DFT results

formula, theory, remark, grain boundary energy [J/m²]
Σ11 (995)/(-3 -3 13)[1-10] asymmetric tilt grain boundary in diamond-cubic Si, DFT-HSE06, not checked against measurements, 0.761
Σ51 (117)[1-10] symmetric tilt grain boundary in bcc W, RPBE, the same calculation in r2SCAN missed its lab check, 2.407
Σ5 (310)[001] symmetric tilt grain boundary in CsCl-type NiAl, RPBE, not checked against measurements, 1.009
the asymmetric 57° grain boundary (6 -1 -5 -9)/(-2 5 -3 -11) in hcp Ru, DFT-r2SCAN, not checked against measurements, 2.08